At the PBEsol level, monoclinic In<sub>2</sub>GaAlN<sub>4</sub> in No. 6 shows a formation energy of -0.41 eV/atom. According to r2SCAN, tetragonal MoIrNiZn in No. 119 (using the TaIrNiZn cell parameters) has a density of states within about 0.2 eV of the Fermi level of 0.503 states/eV per atom, a mean Fermi velocity of 2.739 10⁵ m/s, a spin polarisation near the Fermi level of 23.79 %, a largest spin moment on one atom of 0.513 μB, a Drude plasma energy (mean over directions) of 3.194 eV and a Drude plasma energy (in the basal plane) of 3.508 eV. According to PBEsol, cubic BaFeO<sub>3</sub> (remark: without LO-TO splitting) has a highest zone-center phonon frequency of 449 cm-1. According to HSEsol, MgNbPt2 in P4/mmm has a volume of 15.4 Å³/atom. According to HSE06, monoclinic Al<sub>3</sub>BN<sub>2</sub>As<sub>2</sub> in No. 8 has a calculated band gap of 0.53 eV. According to r2SCAN, IrPt4 in I4/m (+1% uniaxial strain along [110]) (remark: without LO-TO splitting) has a highest zone-center phonon frequency of 175 cm-1. According to PBEsol, trigonal Co<sub>2</sub>Ga<sub>2</sub>Ge in No. 164 (remark: without LO-TO splitting) has a highest zone-center phonon frequency of 283 cm-1. At the PET-OMat-S (machine-learned potential) level, orthorhombic V<sub>5</sub>Pb in No. 65 shows a shear modulus (Hill average) of 64.58 GPa, a Young's modulus (Hill average) of 169.4 GPa, a Poisson's ratio (Hill average) of 0.312, a longitudinal speed of sound in a polycrystal of 5.285 km/s, a transverse speed of sound in a polycrystal of 2.765 km/s and an elastic Debye temperature of 372.3 K. At the SevenNet-l3i5 (machine-learned potential) level, tetragonal Fe<sub>2</sub>PtPd in No. 123 (+0.8% biaxial strain parallel to (001)) shows an energy relative to the unstrained cell of 1.068 meV/atom and a mean in-plane stress, positive in tension of 1.483 GPa. According to r2SCAN+D3(BJ), Mo3WS4Se4 in P1 has a mean distance from W to its 6 nearest neighbours of 2.463 Å. At the HSE06 level, cubic ScPtPdIn in No. 216 (-2.4% biaxial strain parallel to (111)) (remark: without LO-TO splitting) shows a highest zone-center phonon frequency of 237 cm-1. At the PBEsol level, Sc3IrGa2Al3 in P-62m shows a bulk modulus of 110 GPa. At the r2SCAN level, orthorhombic Ta<sub>2</sub>NbGe<sub>6</sub> in No. 21 shows an electron-phonon coupling constant λ of 0.655 and an electrons' mean free path at 300 K of 4.550 nm. According to HSE06, monoclinic MgCd<sub>2</sub>BeSe<sub>4</sub> in No. 6 has a calculated band gap of 2.31 eV. At the PBEsol level, 2H-carborundum in No. 186 shows a lowest optical phonon at the zone centre (negative if imaginary) of 252.1 cm⁻¹, a mean lattice thermal conductivity at 300 K of 492.7 W/(m K), a lattice thermal conductivity across the c axis at 300 K of 514.5 W/(m K), a lattice thermal conductivity along the c axis at 300 K of 449.2 W/(m K) and a mean lattice thermal conductivity at 300 K with a single isotope of each element of 558.2 W/(m K). Experiment gives SiC (6H, P63mc) a thermal conductivity of 4.9 W/(cm K) (single crystal, in the basal plane, 300 K, n-type, N impurity 1e17 per cm3, longitudinal heat flow) and a thermal conductivity of 273 W/(m K) (single crystal, along c, 300 K, semi-insulating). Experiment gives SiC (hexagonal (4H/6H)) a thermal conductivity of 500 W/(m K). According to LDA, tetragonal LaNiZn in No. 129 (using the LaNiAl cell parameters) has a density of states within about 0.2 eV of the Fermi level of 1.031 states/eV per atom. According to PBEsol, VMoF6 in R-3 (+2.25% uniaxial strain along [11-20]) has a net magnetic moment of 0.62 μB/atom. According to WC, ReFe2Ni in P4/mmm (at 2.5 GPa) (remark: doubtful: it relaxed to a cell whose proportions differ from the given one's by over 8%) has a density of states within about 0.2 eV of the Fermi level of 1.005 states/eV per atom, a mean Fermi velocity of 2.711 10⁵ m/s, a spin polarisation near the Fermi level of 11.44 % and a largest spin moment on one atom of 0.733 μB. At the HSE06 level, Nb2Ni in I4/mcm shows a volume of 15.4 Å³/atom. At the r2SCAN level, InBiO4 in Cmcm shows a formation energy of -1.07 eV/atom. According to mBEEF, tetragonal LaZr<sub>2</sub>Ir<sub>2</sub> in No. 139 has a formation energy of -0.83 eV/atom. At the MACE-MPA-0 (machine-learned potential) level, CaInO2Cl in C2/m (remark: without LO-TO splitting) shows a highest zone-center phonon frequency of 541 cm-1. At the MACE-MPA-0 (machine-learned potential) level, hexagonal ScInS<sub>2</sub> in No. 194 shows a lowest optical phonon at the zone centre (negative if imaginary) of 33.42 cm⁻¹. According to r2SCAN, stannite-type copper magnesium tin sulfide (remark: without LO-TO splitting) has a highest zone-center phonon frequency of 367 cm-1.